Computed values

Calculations on the (010) surface plane of MnP-type platinum silicide (d_slab = 5.4 Å) with MACE-MPA-0 (machine-learned potential) yield a surface energy of 1.41 J/m2.
With optB88-vdW, we obtain for MoTiN [I41md, #109] a volume of 12.2 Å³/atom.
With HSE06@PBE, we obtain for the (10-10) surface plane of potassium hexafluorogermanate [P-3m1, #164] (d_slab = 9.7 Å) an electron affinity of 0.92 eV.
With PBE, we obtain for substitutional carbon on the nitrogen site (C_N) (site 4 of 4) in Ga3AlN4 [P3m1, #156] (sublattice concentration 1/16) (remark: doubtful: it includes the strain energy of another functional's geometry) a substitution energy of 3.32 eV.
With LDA (VWN), we obtain for the (111) surface plane of CaF2-type nickel disilicide (d_slab = 15.6 Å) (remark: doubtful: it includes the strain energy of another functional's geometry) a surface energy of 1.30 J/m2.
With PBEsol, we obtain for neutral hydrogen at an interstitial site (H_i) in Li4NI [R-3m, #166] (cell size N_atoms = 24) (remark: doubtful: the moment doesn't fit the electron count, so bands are partly filled on this k-mesh) a net spin moment of the cell of 0.703 μB and a largest spin moment on one atom of 0.015 μB.
With PBEsol, we obtain for the (11-20) surface of FeCoSi4 [R-3m] (5.7 Å film) (remark: doubtful) a work function of 4.89 eV.
Calculations on the (110) surface plane of ZnMg4O5 [C2/m, #12] (d_slab = 5.6 Å) with PBEsol yield a surface energy of 2.38 J/m2.
Calculations on a neutral vacancy on the selenium sublattice (V_Se) in CdPbSSe [R3m, #160] (28-atom host supercell, chemical potentials taken from the elemental phases) with optB88-vdW (remark: doubtful: it includes the strain energy of another functional's geometry) yield a formation energy of 2.18 eV.
Calculations on the (11-20) surface plane of SnCu2Ag [P-6m2, #187] (d_slab = 6.1 Å) with PBEsol (remark: doubtful: the cells may differ in a second way, such as a distortion that only some of them made, so their differences needn't come from the stated change) yield a work function of 4.43 eV.
With PBEsol, we obtain for a neutral O vacancy in GeFe2O4 [Fd-3m] (28-atom cell) a density of states within about 0.4 eV of the Fermi level of 0.360 states/eV per atom, a spin polarisation near the Fermi level of -93.04 %, a net spin moment of the cell of 32 μB and a largest spin moment on one atom of 3.644 μB.
With r2SCAN, we obtain for substitutional mercury on the cadmium site (Hg_Cd) in CdSr3F8 [Pm-3m, #221] (sublattice concentration 1/4) (remark: doubtful: it includes the strain energy of another functional's geometry) a substitution energy of 2.30 eV.
Calculations on NiAl [R-3m] with PW91 yield a density of states within about 0.4 eV of the Fermi level of 0.425 states/eV per atom.
Calculations on the (110) surface plane of AlGaRu2 [P4/mmm, #123] (d_slab = 4.2 Å) with PBEsol yield a surface energy of 2.38 J/m2.
Calculations on AlBCO [P3m1, #156] with rev-vdW-DF2 yield a shear modulus (Hill average) of 65.17 GPa, a Young's modulus (Hill average) of 160.0 GPa, an elastic constant C11 of 477.1 GPa, an elastic constant C12 of 120.4 GPa and an elastic constant C13 of 14.64 GPa.
With LDA, we obtain for the (001) surface plane of AlGaInN3 [P21, #4] (d_slab = 9.8 Å) an ionization energy of 6.33 eV.
With PBE, we obtain for a film, in (11-20) orientation, of tantalum nitride (roughly 9 Å in thickness, outermost Ta sites occupied by Mo) a density of states within about 0.2 eV of the Fermi level of 0.537 states/eV per atom.
Calculations on the (11-20) surface plane of AlInPAs [R3m, #160] (d_slab = 4.1 Å) with PBE yield a calculated smallest direct gap of 1.993 eV.
With vdW-DF-cx, we obtain for a free-standing 2D crystal of MoWSe4 [Pmma, #51] (2 layers thick) an electron affinity of 4.03 eV.
Calculations on substitutional lanthanum on the gadolinium site (La_Gd) in CaCu5-type Co5Gd (sublattice concentration 1/6) with PBEsol (remark: not the ground state) yield a lattice constant a of 4.871 Å, a lattice constant c of 3.897 Å, a mean distance from the doped site to its 18 nearest neighbours of 3.062 Å and a change in volume per atom of 0.871 %.
Calculations on Ba4SnPbO8 [P2/m] with PBE yield a mean distance from Pb to its 6 nearest neighbours of 2.281 Å and a mean distance from Sn to its 6 nearest neighbours of 2.204 Å.
With LDA, we obtain for a neutral vacancy on the silver sublattice (V_Ag) in AgMo2KC2 [P-6m2, #187] (24-atom host supercell, chemical potentials taken from the elemental phases) (remark: doubtful: it includes the strain energy of another functional's geometry) a formation energy of 1.83 eV.
With LDA, we obtain for In4Al2P3As3 [Cm] a formation energy of -0.30 eV/atom.
Calculations on substitutional arsenic on the sulfur site (As_S) (site 1 of 3) in ZnCd4S3Se2 [Cm, #8] (sublattice concentration 1/9) with HSE06 (remark: doubtful) yield a net spin moment of the cell of 0.000 μB and a largest spin moment on one atom of 0.000 μB.